Calculated properties

silicon-rich hydrogenated amorphous silicon nitride (SiN:H) with 13% H (modelled as Si52N56H16), reaction Si-Si + HF → Si-F + H-Si of one molecule with one Si-Si bond, at one 2.33 Å bond picked as typical, with the attacked Si bonded to 3 N and 1 Si, and the leaving Si to 2 N and 2 Si at angles of 102°, 111° and 134° to the bond | rev-vdW-DF2 on r²SCAN+rVV10 geometries (remark: the same calculation in r2SCAN+rVV10 missed its lab check on reaction energies; the glass is a bond-switching model) | energy of reaction from the separated gas molecule and glass, negative when energetically favored -0.97 eV
amorphous SiO2 between Mo(110) electrodes with 1.8 more O per nm², Mo atom (bonded to 1 Si at 2.38 Å and 10 Mo at 2.58 to 3.12 Å; in the electrode's outer plane) in a stack | r²SCAN ΔSCF (remark: atoms' shifts narrowly missed their lab check; one small model of the interface; the stack has a lower, rebuilt form) | XPS binding energy of Mo 3d5/2 with respect to the Fermi level, calibrated to a single experimental line 227.70 eV | Mo 3d core-level shift relative to the mean binding energy inside the electrode -0.37 eV
4H-carborundum [P63mc], boron–oxygen defect pair (B_C–O_C), 4H polytype, -1 charge state, C site with 4 Si neighbors at 1.89 Å | DFT-r2SCAN (remark: such values missed their lab check; the frozen core may make Si's shifts 10 to 20% too large) | initial-state Si 2p core-level binding energy shift relative to the pristine crystal for an atom 4.2 Å from the defect center -0.22 eV
Hf2CuSb3 [P-4m2], r2SCAN structure | DFT-r2SCAN | ρλ along the a axis at constant λ 14.4 ×10⁻¹⁶ Ω m² | ρ₀λ product along c (constant mean free path approximation) 37.7 ×10⁻¹⁶ Ω m² | ρλ product (constant mean free path, from the direction-averaged conductivity) 18.1 ×10⁻¹⁶ Ω m²
GaAs [F-43m], As vacancy at the Ga core of the 30° Shockley partial, Burgers vector 1/6⟨112⟩, line along ⟨110⟩, glide plane (111), core structure: glide set, with its core atoms paired along the line, one defect per 16.0 Å of line | DFT-r2SCAN (remark: this method missed its lab check in Si; includes the potential of a charged line, which depends on the cell) | segregation energy to the dislocation with EF at VBM + 0.18 eV, sign chosen so that positive means attraction 1.11 eV | segregation energy to the dislocation with EF at VBM + 0.88 eV, sign chosen so that positive means attraction 0.98 eV
surface reaction cyclo[C(C(CH2)(CH3))CH(O)CHC(CH2)CHCH](a) → cyclo[C(C(CH2)2)CH(O)CHC(CH2)CHCH](a) + H(a) on the Ru(0001) facet | harmonic transition-state theory on r²SCAN+rVV10//rev-vdW-DF2 (remark: the same calculation in rev-vdW-DF2 missed its lab check on barriers) | log10(kf/s⁻¹) at 200 °C 13.0 | log10(kf/s⁻¹) at 300 °C 13.0 | log10(kf/s⁻¹) at 400 °C 13.0 | common logarithm of the rate constant of the back reaction in s⁻¹ per site, at 300 °C and unit coverages 6.3
diamond cubic Si [Fd-3m], Al on Si's site next to interstitial Fe, charge 0, spin 3/2, about Cs symmetry, nucleus: Si with 4 Si at 2.36 to 2.42 Å and 1 Fe at 2.72 Å, 2.72 Å from the atom with the most spin, mean of 2 alike | r²SCAN on HSE06 geometries (remark: the isotropic part lacks core polarization) | isotropic HFCC of ²⁹Si -7.57 MHz | anisotropic ²⁹Si hyperfine constant b (A∥ = a + 2b) -1.25 MHz
interstitial C at the coincidence interface of B20 CoSi(001) with Ta-terminated WC-type TaN(0001), most stable site, one solute atom per 1.54 nm², matched at 8:21 surface cells, rotated by 0°, TaN strained by -0.5% and -1.5% | DFT-r2SCAN (remark: an idealized interface, with no sites tried inside the TaN; the host has moments that may be an artifact; the interface was relaxed in a higher electronic state) | minimum C-Co distance from the solute 1.89 Å | minimum C-Si distance from the solute 2.00 Å | minimum C-Ta distance from the solute 2.09 Å | Bader charge of the C solute -1.66 e | atomic magnetic moment of the C solute, Hirshfeld partitioning 0.00 μ_B | Voronoi atomic volume of segregated C 9.1 Å^3
interstitial H near the interface of Si3N4 on the polar faces of GaN, 1.8 Å into the amorphous Si3N4 from interface 2, the N face, (000-1), of GaN against Si3N4, bonded to 1 N at charge +1, bonded to 1 Si at charge -1 | DFT-HSE06 (remark: one site in one model; the H stays a proton, with its electrons on the stack's own atoms; this method missed its lab check) | Fermi contact coupling of 29Si at the atom carrying the most spin, charge state 0 -500.0 MHz
TiN [Fm-3m], step along [011] on the (100) surface, unreconstructed, one layer high, from the vicinal (3 -1 1) surface with terraces 4.5 Å wide, second lowest-energy edge termination in PBEsol at midway chemical potentials, whose least coordinated atom is Ti with 3 neighbours, with 0.5 fewer N atoms per period than the crystal and its terraces would have | DFT-PBEsol (remark: the same calculation in r2SCAN+rVV10 missed its lab check) | step formation energy per period at chemical potentials midway between the elemental limits 1464 meV | step formation energy β per unit length (chemical potentials halfway between the elemental limits) 491.6 meV/Å | step formation energy per period in the Ti-rich limit (μ_Ti of pure Ti) 492 meV | step formation energy per period in the N-rich limit (μ_N of pure N) 2436 meV
amorphous In-Zn-O with In:Zn = 1:3, Zn atom (bonded to 4 O; 3.92 Å from the defect) at interstitial H (charge -1; as H on metal; nearest metals Zn at 1.7 Å, Zn at 1.7 Å, Zn at 2.5 Å, Zn at 2.7 Å and Zn at 2.8 Å) | DFT-r2SCAN (remark: such values missed their lab check; a learned potential made the glass; usually not the lowest form at this charge) | ⁶⁷Zn quadrupolar coupling constant C_Q 14.9 MHz | electric field gradient asymmetry parameter 0.61
fluorinated (-111) facet of m-HfO2 carrying 18.3 F per square nanometre, ligand transfer F* + AlCl(CH3)2 → Cl* + AlF(CH3)2, which hands Cl to a top Hf atom (originally bonded to 5 F and 3 O; already with 2 Cl in place of as many F; already 2.8 Å from its original site), surface area of 1.31 nm² per cell | RPBE//r²SCAN+rVV10 (remark: not checked against measurements; the starting surface has a lower form; the surface is metastable, as it has a lower form) | energy of adsorption before the reaction step (negative if bound) -0.33 eV | ΔE (separated reactants → separated products) 0.09 eV | ΔE_rxn (separated reactants → adsorbed products, before desorption) -0.41 eV | product desorption energy 0.50 eV